{"compound": "gas-phase dissociative ionization e⁻ + Al(vinyl)Cl → AlCl + C2H3⁺ + 2 e⁻", "method": "PBE0-D3(BJ)//ωB97X-D3(BJ)", "remark": "not checked against measurements", "0 K thermochemical limit for the reaction [eV]": 10.58}
{"compound": "gas-phase dissociative ionization e⁻ + RhMe2 → RhMe + CH3⁺ + 2 e⁻", "method": "PBE0-D3(BJ)//ωB97X-D3(BJ)", "remark": "not checked against measurements; a ground state's spin is unsure", "0 K thermochemical limit for the reaction [eV]": 12.31}